First-principles data

Formula; Space group; Method; Remark; Formation energy per atom [eV atom⁻¹]; experimental value
ordered CdS0.25Se0.5Te0.25; No. 160; r²SCAN+SOC; doubtful: it includes the strain energy of another functional's geometry; -0.59; -
WN; P63mc; MACE-MPA-0 (machine-learned potential); doubtful; -0.22; WN (δ, WC-type, P-6m2): formation enthalpy = -24.5 kJ/mol (298 K)
TaAuAl; No. 189; r²SCAN; -; -0.11; -
CuZnHgBS4; I-4; r²SCAN; -; -0.53; -
NbWTi2C4; No. 160; r²SCAN; -; -0.69; -
Ga4P2AsSb; I-42m; PET-OMAD-S (machine-learned potential); -; -0.27; -
InGaP2; Cm; r²SCAN+D4; -; -0.41; -
CaRhF6; No. 148; SevenNet-l3i5 (machine-learned potential); -; -2.47; -
TlSiS3; No. 162; r²SCAN+D4; -; -0.49; -
MgScCoNi3; No. 160; PET-OMat-S (machine-learned potential); -; -0.35; -
Ga7Al; P-6m2; DFT-LDA; doubtful: it includes the strain energy of another functional's geometry; 0.05; -
In5N2As3; No. 44; r²SCAN; -; -0.13; -
HgBe3Se3Te; No. 156; PET-OMat-S (machine-learned potential); -; -0.48; -
CaLaCd2; Fm-3m; r²SCAN+rVV10; -; -0.42; -
Ge4S2SeTe; P4mm; DFT-LDA; -; -0.20; -
CaYAgIn; No. 216; r²SCAN+rVV10; -; -0.47; -